With r2SCAN, we obtain for LiCaYIr3 (R3m) (remark: the magnetic order is undecided) a site magnetic moment (max.) of 0.31 μ_B, a saturation magnetic polarisation J_s of 0.09 T, an abs(P(E_F)) of 28 % and a lowest energy among non-FM spin configurations, referenced to FM of 2.6 meV per magnetic atom.